Calculated properties

compound  space group  system  theory  remark  result
NiGeTeO6  P-31c  -  hybrid DFT (HSE06)  -  electronic part of the relative permittivity (ε$_{el}$) 3.84; RI 1.96; birefringence 0.144; R (below E$_g$) 0.105; electronic polarizability volume 11.1 Å³ per formula unit
rhombohedral caesium germanium chloride  -  -  r2SCAN+rVV10  -  first-neighbor distance r(Ge–Cl) 2.38 angstrom; first-neighbor distance r(Cs–Cl) 3.78 angstrom
fergusonite erbium orthoniobate  -  electron transport  r2SCAN + spin-orbit coupling  -  Seebeck coefficient at 900 K and a carrier concentration of 1e+18 cm⁻³ -815 μV/K; Seebeck coefficient at 900 K and a carrier concentration of 1e+19 cm⁻³ -617 μV/K; Seebeck coefficient at 900 K and a carrier concentration of 1e+20 cm⁻³ -419 μV/K; Seebeck coefficient at 900 K and a carrier concentration of 1e+21 cm⁻³ -225 μV/K
trigonal Br6 Ca2 Ge1  P-31m, No. 162  at 300 K  r2SCAN+rVV10  -  lattice contribution to the thermal conductivity 1.4 W m-1 K-1; lattice thermal conductivity κ$_l$ in the absence of isotopic disorder 1.4 W m-1 K-1; lattice thermal conductivity including grain-boundary scattering (100 nm grains) 1.1 W m-1 K-1; thermal diffusivity α (lattice only) 1.1 mm²/s; constant-volume heat capacity 1.29 MJ/(m³ K); heat-capacity-weighted anharmonic phonon linewidth as a percentage of frequency 3.9
hexagonal lanthanum gold tin sulfide La$_3$AuSnS$_7$  P6$_3$, No. 173  -  DFT (r2SCAN)  -  frequency of the strongest IR mode 182 cm^-1; integrated intensity of the strongest infrared absorption band 1491 km/mol; sum of infrared (IR) band intensities 5038 km/mol; ω$_{LO}$,max 396 cm^-1
monoclinic Cs$_2$Hg$_3$I$_8$·H$_2$O  Cm, No. 8  -  r2SCAN+rVV10 and r2SCAN  -  highest longitudinal piezoelectric constant e 0.13 C/m²; longitudinal piezoelectric d constant maximised over direction 8.7 pC/N; largest shear piezoelectric modulus d 20.2 pC/N; abs(d$_h$) 3.5 pC/N; largest longitudinal piezoelectric voltage constant 125 mV m/N; maximum thickness-mode electromechanical coupling coefficient k_t² 1.3 %
monoclinic Ba1 O6 P1 V1  P2$_1$/c, No. 14  -  DFT (r2SCAN)  without LO-TO splitting  top zone-centre optical mode 1123 cm^-1
CuAu-ordered GaAlN2  P-4m2  holes  r2SCAN + spin-orbit coupling  -  (S²σ/τ)_max at T = 300 K 24 ×10¹⁰ W/(m K² s); (S²σ/τ)_max at T = 600 K 69 ×10¹⁰ W/(m K² s); (S²σ/τ)_max at T = 900 K 110 ×10¹⁰ W/(m K² s)
monoclinic Ge3 S2 Se1  P2$_1$/m, No. 11  electron transport  HSE06 + spin-orbit coupling  -  maximum PF/τ at 300 K with a Seebeck coefficient of at least 100 μV/K in magnitude 5.9 ×10¹⁰ W/(m K² s); maximum PF/τ at 600 K with a Seebeck coefficient of at least 100 μV/K in magnitude 52 ×10¹⁰ W/(m K² s)
hexagonal Ag1 La3 Se7 Si1  P6$_3$, No. 173  at 300 K  DFT (r2SCAN)  -  wavenumber below which vibrational modes carry 50% of the heat current 34 cm^-1; wavenumber below which vibrational modes carry 90% of the heat current 77 cm^-1
triclinic B1 La1 N2  P-1, No. 2  at 600 K  DFT (r2SCAN)  -  Λ$_{median}$ of heat-carrying phonons 16 nm; thermal-conductivity-weighted median phonon group velocity 2.7 km s⁻¹; median τ of heat-carrying phonons 5.3 ps
monoclinic Ba2 Ge1 S2 Se2  P2$_1$/m, No. 11  -  r2SCAN+rVV10  -  formation energy -1.69 eV/atom
tetragonal As4 Cd1 Mg1 Si2  I-4, No. 82  -  DFT (r2SCAN)  -  first-neighbor distance r(Si–As) 2.36 angstrom; first-neighbor distance r(Mg–As) 2.61 angstrom; first-neighbor distance r(Cd–As) 2.66 angstrom
orthorhombic indium(II) selenide  Pnnm, No. 58  at 300 K  r2SCAN+rVV10  -  lattice thermal conductivity along the a axis within a single 100 nm grain 1.5 W m-1 K-1; lattice thermal conductivity along the b axis within a single 100 nm grain 2.6 W m-1 K-1; phonon thermal conductivity in the c direction inside one 100 nm grain 3.0 W m-1 K-1
LaF3  P63/mmc  electrons  HSE06 + spin-orbit coupling  The electrons are so heavy that they may hop rather than move in bands, which the calculation assumes  (S²σ/τ)_max at T = 300 K 6.4 ×10¹⁰ W/(m K² s); (S²σ/τ)_max at T = 600 K 4.8 ×10¹⁰ W/(m K² s)
alpha-RhBi$_2$  -  hole transport  HSE06 + spin-orbit coupling  -  maximum PF/τ at 600 K with a Seebeck coefficient of at least 100 μV/K in magnitude 47 ×10¹⁰ W/(m K² s)